We ran r²SCAN on InO5RuSr (space group Fmmm) and found that its volumetric mass density is 4.93 g/cm3, its E_hull (compound itself excluded from the hull) is 224 meV/atom and its cohesive energy per atom is 4.80 eV per atom.
When Ni8Ti3Zn5 (space group Pm-3m) is calculated with GGA-PBEsol, the volumetric mass density is 8.14 g/cm3, the E_hull (compound itself excluded from the hull) is 23 meV/atom and the D(E_F) is 0.78 per eV per atom.
We ran r2SCAN+U+rVV10 on CrGa2O5 (space group P2/m) and found that its volumetric mass density is 5.36 g/cm3, its E_hull (compound itself excluded from the hull) is 32 meV/atom and its D(E_F) is 0.06 per eV per atom.
When Al2O6ScY (space group Pmn21) is calculated with r²SCAN, the volumetric mass density is 4.83 g/cm3, the E_hull (compound itself excluded from the hull) is 37 meV/atom and the cohesive energy per atom is 6.83 eV per atom.
When GaInS4Zn (space group I-4) is calculated with r2SCAN+rVV10, the volumetric mass density is 4.08 g/cm3, the E_hull (compound itself excluded from the hull) is 18 meV/atom and the cohesive energy per atom is 3.64 eV per atom.
We ran r2SCAN+rVV10 on BiZn2RhO5 (space group P21/m) and found that its volumetric mass density is 7.51 g/cm3, its E_hull (compound itself excluded from the hull) is 128 meV/atom and its cohesive energy per atom is 4.15 eV per atom.
When KNaMn4As2Te2 (space group Amm2) is calculated with r2SCAN+rVV10, the volumetric mass density is 4.53 g/cm3, the E_hull (compound itself excluded from the hull) is 29 meV/atom and the cohesive energy per atom is 3.38 eV per atom.
We ran r2SCAN+rVV10 on Ag2O5S2 (space group C2) and found that its volumetric mass density is 4.64 g/cm3, its E_hull (compound itself excluded from the hull) is 64 meV/atom and its cohesive energy per atom is 3.90 eV per atom.
When Se3Si2 (space group R-3c) is calculated with r2SCAN+rVV10, the volumetric mass density is 3.71 g/cm3, the E_hull (compound itself excluded from the hull) is 21 meV/atom and the cohesive energy per atom is 3.98 eV per atom.
When o-O5P2 is calculated with r2SCAN+rVV10, the volumetric mass density is 2.74 g/cm3, the E_hull (compound itself excluded from the hull) is 14 meV/atom and the cohesive energy per atom is 5.20 eV per atom. In the lab, it shows a density of 2.72 g/cm³ (O-form, orthorhombic). In the lab, P4O10 (phase not stated) shows a cohesive energy of 1612.8 kcal/mol (298 K, crystalline, thermochemical).
When ScTa3N6 (space group F-43m) is calculated with r²SCAN, the volumetric mass density is 9.38 g/cm3, the E_hull (compound itself excluded from the hull) is 283 meV/atom and the cohesive energy per atom is 6.83 eV per atom.
When MgO4Sc2 (space group P-1) is calculated with r2SCAN+U, the volumetric mass density is 3.76 g/cm3.
When O7Ti2W (space group P1) (spin-paired calculation) is calculated with r2SCAN+rVV10, the volumetric mass density is 5.20 g/cm3 and the cohesive energy per atom is 6.72 eV per atom.
When CO2Si2 (space group P3) is calculated with r2SCAN+rVV10, the volumetric mass density is 2.42 g/cm3, the E_hull (compound itself excluded from the hull) is 76 meV/atom and the cohesive energy per atom is 6.49 eV per atom.
We ran r2SCAN+rVV10 on alpha-SnO (space group P4/nmm) (no spin) and found that its volumetric mass density is 6.52 g/cm3, its cohesive energy per atom is 4.58 eV per atom and its D(E_F) is 0.019 per eV per atom. Experimentally, SnO (P4/nmm) has a cohesive energy of 837.1 kJ/mol (enthalpy of atomisation at 298.15 K). Experimentally, SnO (tetragonal, P4/nmm) has a density of 6.446 g/cm³ (273 K).
When SrMo2SnAs6 (space group P-1) is calculated with r²SCAN, the volumetric mass density is 6.56 g/cm3, the E_hull (compound itself excluded from the hull) is 109 meV/atom, the cohesive energy per atom is 3.71 eV per atom and the D(E_F) is 0.35 per eV per atom.